Computed values

Task: estimate the GGA-PBEsol result for PtNiGeSi (space group P4mm, tetragonal).
Answer: bulk modulus 176 GPa

Q: What does GGA-PBE give for a ZnBi2O6(001) slab (space group P4_2/mnm, tetragonal) (19.9 Å thick film) (remark: doubtful: the gap is so narrow that the bands may be crossed or inverted)?
A: The calculated band gap is 0.0 eV.
Measurements on bulk ZnBi2O6 (P42/mnm) find an optical gap of 1.53 eV (diffuse reflectance).

Task: estimate the HSEsol result for a HfTiO4(010) slab (space group P2_1/m, monoclinic) (5.5 Å thick film).
Answer: electron affinity 3.2 eV

Task: estimate the PBE+D3(BJ) result for a free-standing 2D crystal of WVS4 (space group C2/m, monoclinic) (layer count 4).
Answer: mean distance to the nearest neighbour 2.356 Å, height between the outermost atoms 20.79 Å and mean spacing of the layers 5.908 Å